Simulation summary

Compound & Space group & Method & Remark & H2 dissociation barrier relative to the adsorbed molecule at the r2SCAN level [eV] & r2SCAN E_act for surface dissociation of H2 (gas-phase initial state) [eV] & Dissociative chemisorption energy of H2 with fragments on neighbouring sites at the r²SCAN level [eV] & Transition-state energy E_TS for dissociative adsorption of H2 (r²SCAN) [eV] \\
\hline
Zn4SeS3 (11-20) & R3m & r²SCAN & on (11−20), next to S and Zn & 1.14 & 1.071 & 0.80 & 1.07 \\